* hexagonal Ti2Ta3Ge3 in #193, neutral Ti-site vacancy, 32-site supercell, all Δμ = 0 relative to the elemental phases: mBEEF (remark: doubtful: it includes the strain energy of another functional's geometry) defect formation enthalpy ΔHf 2.20 eV
* hexagonal Ti6Ga2C in #189: DFT-HSE06 density of states within about 0.4 eV of the Fermi energy 0.473 states/eV per atom
* monoclinic Ga7P3Sb4 in #8, neutral P antisite on the Ga site (site 4 of 7), simulation box of 42 atoms: DFT-r2SCAN calculated E_gap (HOMO-LUMO) 0.000 eV
* MgCuP in F-43m, (110) surface, 6.1 Å film: PET-OMat-S (machine-learned potential) surface energy σ 0.75 J/m2
* Ta13Cr3 in Amm2, neutral Cr vacancy (14-fold site), 32-atom cell: DFT-r2SCAN average outward breathing displacement of the defect's nearest neighbours 0.009 Å, maximum change in position of a host atom 0.155 Å
* tetragonal BaMg2AgGa in #107: DFT-HSE06 calculated E_gap 0.00 eV
* zircon-type lutetium orthovanadate, (100) face, 7.0 Å thick film: DFT-HSE06 surface energy σ 0.55 J/m2
* tetragonal La4Ag3Cu in #123, (110) face, 7.8 Å thick film: HSE03 density of states within about 0.2 eV of the Fermi energy 0.939 states/eV per atom
* Ta3Si2 in P4/mbm: PET-OMAD-S (machine-learned potential) elastic stiffness coefficient c44 124.1 GPa, largest normal-mode wavenumber at the simulation cell's Brillouin-zone center 473.9 cm^-1, ν_VRH 0.267, aggregate compressional wave velocity VP 5.241 km s⁻¹, polycrystalline transverse sound velocity 2.957 km s⁻¹, θD from elastic constants 393.3 K
* monoclinic Fe3Pt4Ni2 in #12, (100) face, 11.8 Å thick film: DFT-HSE06 (remark: doubtful: it includes the strain energy of another functional's geometry) surface energy σ 1.89 J/m2
* tetragonal iron(II,III) oxide (Fe3O4) in #141, Ir substitutional on Fe (6-fold site), 1 out of 12: mBEEF (remark: doubtful: it includes the strain energy of another functional's geometry) substitution energy E_sub 2.63 eV
* orthorhombic Fe6PdNi5 in #65, (010) face, 15.9 Å thick film: HSE12s (remark: doubtful: the cells may be in different spin or electronic states, so their differences needn't come from the stated change) net magnetization 2.01 Bohr magnetons per atom
* monoclinic Mg4Cd6Se3STe6 in #5: SevenNet-0 (machine-learned potential) polycrystalline transverse sound velocity 1.583 km s⁻¹, θD from elastic constants 166.4 K
* hexagonal Ca3Pt2In3 in #189, (10-10) face, 12.7 Å thick film: vdW-DF-cx (remark: doubtful) density of states within about 0.2 eV of the Fermi energy 0.544 states/eV per atom
* monoclinic Ag3TeS3 in #11, neutral Te antisite on the Ag site (5-fold site), simulation box of 28 atoms: DFT-HSE06 density of states within about 0.4 eV of the Fermi energy 0.266 states/eV per atom
* orthorhombic Ga4NPAs2 in #25, O substitutional on N, 1 out of 4: DFT-PBEsol substitution energy E_sub -2.18 eV
* La2Cu4Ga3Sn in P-4m2, neutral Cu-on-Ga antisite (5-fold site), 30-atom cell, from the pure elements: DFT-HSE06 (remark: doubtful: it includes the strain energy of another functional's geometry) defect formation enthalpy ΔHf 1.24 eV
* CaF2 in Fm-3m, Ti substituting for Ca, 1 in 16: DFT-r2SCAN net spin magnetisation per cell 2 Bohr magnetons, maximum local spin moment 1.610 Bohr magnetons
* tetragonal Zr3Au2In in #123: v2-sregTM density of states within about 0.2 eV of the Fermi energy 0.893 states/eV per atom
* tetragonal cuprous oxide (Cu2O) in #96, (100) face, 3.7 Å thick film: DFT-r2SCAN (remark: doubtful: a label or description may not fit the structure that was computed) surface energy σ 0.69 J/m2
* rhombohedral Ta5W2 in #166, neutral W-site vacancy, 28-atom supercell, W-rich conditions: DFT-PBEsol defect formation enthalpy ΔHf 3.27 eV
* tetragonal BaAgGa3 in #107: BEEF-vdW density of states within about 0.2 eV of the Fermi energy 0.429 states/eV per atom
* PuRh2 in Fd-3m: DFT-PBEsol density of states within about 0.4 eV of the Fermi energy 2.200 states/eV per atom, electron spin polarization in an energy window around EF 76.63 %, maximum local spin moment 4.786 Bohr magnetons
* tetragonal MgZr3Co2 in #123: PET-OMat-S (machine-learned potential) formation energy -0.16 eV atom⁻¹